Computed values

Task: estimate the ωB97X-V result for the ReCl4···SiCl4 product complex formed by gas-phase abstraction from ReCl5 by SiCl3 (quartet).
Answer: Re–Cl bond length (additional bond between the reactants) 2.76 Å, Mayer bond order of the extra rhenium–chlorine bond connecting the two reactant fragments 0.24, Hirshfeld fragment charge (first reactant) -0.33 e and sum of atomic spin populations over the first reactant 2.97

Task: estimate the r2SCAN meta-GGA result for BAs (F-43m) with Si on 3.12% of the As sites (1.1×10²¹ cm⁻³) (periodic array of neutral dopants, at the undoped r2SCAN lattice, no spin-orbit coupling) (remark: not checked against measurements).
Answer: Fermi level depth below the valence band maximum (undoped host, rigid-band approximation, same hole concentration) 0.391 eV and D(EF) for rigid bands of the pure host at matched hole density 4.7e+21 per eV per cm³

Task: estimate the LAK on r²SCAN geometries result for an O atom (bonded to 2 In and 2 Zn at 1.97 to 2.30 Å) in amorphous InGaZnO_x (In/Ga/Zn molar ratio 2/1/2) (defect-free, quenched sample 5) (remark: such values missed their lab check; a learned potential made the glass).
Answer: ¹⁷O QCC (C_Q) -1.33 MHz

Q: What does r2SCAN meta-GGA give for the Hf-Mg pair (Hf_Zr–Mg_Zr) in monoclinic zirconia (P21/c) (charge -2)?
A: The avg. Bader charge (2 O sites, 3.3 Å from defect center) is -1.31 e, the Bader charge on a single O atom at 3.5 Å from the defect centre is -1.32 e, the Bader charge on a single O atom at 3.6 Å from the defect centre is -1.31 e, the Bader charge on a single Zr atom at 3.9 Å from the defect centre is 2.65 e, the Bader charge on a single Zr atom at 4.0 Å from the defect centre is 2.65 e and the Bader charge on a single Zr atom at 5.0 Å from the defect centre is 2.63 e.

Task: estimate the HSE06 ΔSCF on r²SCAN+rVV10 geometries result for an I atom (in H2ISi; bonded to Si, and to La of the surface) of reacted SiH2I2 (split into H2ISi (on La and O) and I (on La)) on adsorbate-free hexagonal La2O3(0001) (coverage 0.83 per nm²) (remark: not checked against measurements; other products may be lower; a little less sure, as it converged slowly).
Answer: chemical shift ΔEb of the iodine 3d5/2 binding energy relative to iodine bonded to silicon in SiH2I2 vapour -1.46 eV

Q: What does rev-vdW-DF2 give for the reaction CH3CCH* → CH3CC* + H* on Al-terminated Ni2Al3(10-11)?
A: The C-H bond length in the transition state (breaking bond) is 1.80 Å, the magnitude of the imaginary frequency at the transition state in the rigid-slab approximation is 737 cm^-1, the net Bader charge of the adsorbate at the transition state is -2.76 e and the ZPE correction to Ea,fwd is -0.14 eV.

Task: estimate the PBEsol (partly with r²SCAN force constants) + T-matrix and Boltzmann transport result for a Pd dopant on a Si site in 4H-silicon carbide (P63mc) (4H polytype, hexagonal (h) Si site, charge +2, no free-carrier scattering, averaged over directions) (remark: the same calculation in r2SCAN missed its lab check on dopants that give free carriers; the defect's scattering is probably a little low; from a small supercell, whose images affect the defect strongly).
Answer: lattice thermal conductivity (LTC) with 1 × 10^17 defects/cm^3 at room temperature 419 W m⁻¹ K⁻¹, lattice thermal conductivity κL (300 K, 1e18 defects/cm³) 384 W m⁻¹ K⁻¹, kL (300 K, defect conc. 1e19 cm⁻³) 296 W m⁻¹ K⁻¹ and lattice thermal conductivity (LTC) with 1 × 10^20 defects/cm^3 at room temperature 152 W m⁻¹ K⁻¹

Q: What does collision-limit rate theory on PBE0-D3(BJ)//ωB97X-D3(BJ) give for the gas-phase ligand-exchange reaction HfH(CH3O)3 + BH3 → HfH2(CH3O)2 + BH2OCH3 (remark: not checked against measurements; no saddle was found, and the real rate may be far lower; the pair may be trapped as a complex)?
A: The upper limit to log₁₀ k at 100 °C (high-pressure limit, k in cm³ molecule⁻¹ s⁻¹) is -11.6, the upper limit to log₁₀ k at 200 °C (high-pressure limit, k in cm³ molecule⁻¹ s⁻¹) is -10.7, the upper limit to log₁₀ k at 300 °C (high-pressure limit, k in cm³ molecule⁻¹ s⁻¹) is -10.1 and the upper limit to log₁₀ k at 400 °C (high-pressure limit, k in cm³ molecule⁻¹ s⁻¹) is -9.7.

Q: What does r2SCAN meta-GGA give for palladium monosilicide (Pnma) (MnP-type structure, axes b < a < c, in shear on (001) along [010], other stresses relaxed) (remark: the structure may change to another form before the highest stress; past the first instability in r2SCAN)?
A: The strain normal to the shear plane at 17.5% shear strain is 6.0 %, the strain normal to the shear plane at 21% shear strain is 7.4 %, the strain normal to the shear plane at 24.5% shear strain is 8.5 %, the strain normal to the shear plane at 26.6% shear strain is 9.5 %, the strain normal to the shear plane at 28% shear strain is 10.1 % and the strain normal to the shear plane at 29.8% shear strain is 11.3 %.

Task: estimate the PBEsol at r²SCAN's lattice result for the C-Ga pair (C_O–Ga_In) in cubic indium oxide (charge +2, C1 symmetry).
Answer: average distance between the defect C atom and 2 neighboring O atoms 1.276 Å

Task: estimate the ωB97M-V/SMD//B3LYP-D4 result for the aqueous cleavage of the Sn-O bond of Sn(OH)3-OIn(OH)2(H2O) (a cluster model of an oxide of In, Ga, Zn or Sn, such as IGZO or ITO) by oxalic acid (3 further explicit waters, etchant at 1 mol/L, a path on which the metal first binds the new group) (remark: this method missed its lab check; the metal has fewer neighbors than in many solids, so may react far more easily than its film; the metal may hold too few waters; ωB97M-V's barriers on metals are below measured ones; forms with a further bridge, which can be much lower, were left out).
Answer: ΔG‡ component at 25 °C from the electronic energy in vacuum 185.6 kJ mol⁻¹, continuum solvation correction ΔΔG_solv to the free-energy barrier at 25 °C -91.8 kJ mol⁻¹, zero-point correction to the Gibbs free energy barrier at 25 °C -15.9 kJ mol⁻¹, thermal contribution to the activation enthalpy (excluding zero-point energy) at 25 °C 5.0 kJ mol⁻¹ and −TΔS‡ at 25 °C -13.3 kJ mol⁻¹

Q: What does PBEsol ΔSCF on r²SCAN+rVV10 geometries give for a C atom (bonded to H and 2 C; one of 6 alike) of intact adsorbed Mg(EtCp)2 on hydroxylated α-Al2O3 (0001) facet with bridge-bonded OH at a surface concentration of 15.3/nm² (coverage 0.73 per nm²) (remark: its lab check passed, but had no case like this; partly dissociated, with a bond stretched by over 18%)?
A: The C 1s BE (vs. E_vac of the adsorbate-free surface, one-point calibration to experiment) is 286.92 eV.

Task: estimate the HSE06 on r²SCAN+rVV10 geometries result for anatase TiO2 with 2 La for Ti and 1 W for Ti in 16 formula units (lowest arrangement found, stress-free) (remark: the same calculation in r2SCAN+rVV10 missed its lab check; the rutile cell is partly reconstructed; the rutile cell can't hold a distortion that may lower it; these methods wrongly put other TiO2 phases below rutile).
Answer: total energy with respect to the rutile phase -83.1 meV per formula unit

Q: What does ωB97X-D3(BJ) give for the reactant complex of the gas-phase ligand exchange Sc(Me-amd)Cp2 + BH3 → ScHCp2 + BH2N(C(CH3)(NCH3))(CH3) (singlet; Me-amd: N,N'-dimethylacetamidinate)?
A: The Sc–N separation for the bond that undergoes scission in the reaction is 2.22 Å, the Mayer bond order of the reaction's scissile Sc–N bond is 0.91, the B–H separation for the bond that undergoes scission in the reaction is 1.21 Å, the Mayer bond order of the reaction's scissile B–H bond is 0.96, the Sc-H bond distance (bond that forms during the reaction) is 3.45 Å and the Mayer bond order of the new Sc–H bond made by the reaction is 0.00.

Task: estimate the ωB97M-V/C-PCM//B3LYP-D4 result for Ga-As bond breaking by H2O in the water-solvated Ga(OH)2(H2O)-AsH2 cluster model of GaAs (3 further explicit waters, in pure water, hydrolysis) (remark: this method missed its lab check; the metal has fewer neighbors than in many solids, so may react far more easily than its film; the metal may hold too few waters; ωB97M-V's barriers on metals are below measured ones).
Answer: overall free-energy barrier ΔG‡ (25 °C, largest climb from the reactants or any earlier minimum) 90.3 kJ mol⁻¹ and log10 of the Eyring rate constant per bond (s⁻¹) in pure water at 25 °C -3.0

Q: What does optB88-vdW//rev-vdW-DF2 give for the step NH3* + F* → NH2* + HF* on the η2-CuAl(001) surface terminated by Al/Cu (setting b < c < a) (remark: the same calculation in rev-vdW-DF2 missed its lab check; a lower minimum lies just before the saddle)?
A: The activation barrier with respect to the separately adsorbed reactants is 1.78 eV.

Q: What does one-shot HSE06 on r²SCAN+rVV10 orbitals and geometries give for a free-standing (001) film of 6 cation layers cut from monoclinic (P21/c) ZrO2 (2×1 cell, bare, doped with 2 Gd for Zr and 1 O vacancy per 54 Å² cell, dopants in the outermost cation layer) (remark: not checked against measurements; the k-mesh can miss a band edge; 4f levels left out)?
A: The ionisation potential of the dopant-side surface is 7.38 eV, the IE (face away from the dopants) is 8.60 eV, the EA (surface nearest the dopants) is 2.37 eV, the depth of the conduction band minimum below the vacuum level of the far face is 3.59 eV and the calculated E_gap (counting any surface states) is 5.01 eV.

Q: What does TASK on r²SCAN geometries give for c-Si (Fd-3m) at a substitutional Mn doping level of 7.7×10²⁰ cm⁻³ (atomic fraction 1.56%) (periodic array of neutral dopants, at the undoped r2SCAN lattice, site symmetry -43m, no spin-orbit coupling) (remark: not checked against measurements; its carriers are neither clearly free nor bound; the valence band edge is ill-defined)?
A: The calculated centroid of the second-lowest majority-spin impurity band in the band gap, measured from the valence band maximum is 0.42 eV, the calculated bottom of the second-lowest in-gap impurity band in the majority-spin channel, referenced to the valence band maximum is 0.21 eV, the calculated upper edge of the second-lowest majority-spin in-gap impurity band relative to the VBM is 0.69 eV, the occupation of the second-lowest majority-spin in-gap impurity band is 6 %, the percentage of the second-lowest majority-spin gap impurity band residing on the Mn atom is 25 % and the weight of the second-lowest majority-spin in-gap impurity band on the atoms neighboring Mn is 27 %.

Q: What does r²SCAN+rVV10 give for the reaction CCTBA → CO* + C11H10Co2O5* (dissociative adsorption) on clean Ir(111) (1.02 nm² cell)?
A: The ZPE correction to the adsorption energy of the unreacted adsorbed state is 0.00 eV and the zero-point energy correction to the reaction energy from the separated reactants to the product is -0.08 eV.

Task: estimate the r2SCAN meta-GGA result for a substitutional H on an O site in amorphous indium niobium oxide (In/Nb = 5/1) (charge -1, with H bonded to In at 1.73 Å, In at 2.40 Å, and 2.28 Å from the nearest O) (remark: a learned potential made the glass; this method's wavenumbers just missed their lab check).
Answer: highest harmonic wavenumber of H 1805 cm^-1 and Bader charge on H -0.40 e

Q: What does HSE06 hybrid DFT give for V_N near the Si3N4/Al0.25Ga0.75N interface on the polar faces of Al0.25Ga0.75N (3.9 Å into the Al0.25Ga0.75N from interface 1, the metal face, (0001), of Al0.25Ga0.75N against Si3N4, total charge +1, reaction: the N vacancy + H2 → 2 H on its cations) (remark: one path at one site in one model; not checked against measurements)?
A: The ETS − EIS is 0.18 eV, the reverse energy barrier is 2.32 eV and the total-energy change from initial to final state is -2.14 eV.

Q: What does DD-r²SCAN give for the Fe-N pair (Fe_Ga–N_i) in gallium nitride (in its lowest form at each charge) (remark: not checked against measurements)?
A: The lowest principal elastic dipole moment at charge 0 (positive sign: defect expands the lattice) is 7.8 eV, the intermediate principal elastic dipole component, charge 0 (sign convention: positive = expansive) is 12.0 eV and the maximum eigenvalue of the elastic dipole tensor Pij for q = 0 (positive = expansive) is 22.1 eV.

Task: estimate the harmonic transition-state theory on optB88-vdW//rev-vdW-DF2 result for the reaction AlH3(N(CH3)3)* → AlH2(N(CH3)3)* + H* on Rh(111) precovered with 1.9 acac per nm² (1.57 nm² cell, acac: acetylacetonate) (remark: the same calculation in rev-vdW-DF2 missed its lab check on clean surfaces' barriers; it may split as it lands; may be too fast, as any rise to the separated fragments isn't counted).
Answer: log₁₀ of the forward rate constant kf (s⁻¹) at 200 °C 12.3, log₁₀ of the forward rate constant kf (s⁻¹) at 300 °C 12.5 and log₁₀ of the forward rate constant kf (s⁻¹) at 400 °C 12.6

Task: estimate the ωB97M-V/SMD//B3LYP-D4 result for HF2⁻-mediated Si-O bond rupture of Si(C(CH3)3)(OH)2-OSiH3 in aqueous solution, a cluster model of a low-dielectric-constant film or silane monolayer (3 further explicit waters, etchant at 1 mol/L, associative path) (remark: this method missed its lab check).
Answer: complexation free energy at 25 °C (reactant complex minus separated reactants) 15.6 kJ mol⁻¹, first transition-state free energy referenced to the reactants at infinite separation (silicon–fluorine bond formation, 25 °C) 70.8 kJ mol⁻¹, relative Gibbs energy of the intermediate adduct (25 °C, separated reactants taken as zero) 57.0 kJ mol⁻¹, ΔG_TS2 (Si-O breaking + H transfer, T = 25 °C, relative to the free reactants) 57.2 kJ mol⁻¹ and G(product complex) − G(separated reactants) at 25 °C 4.9 kJ mol⁻¹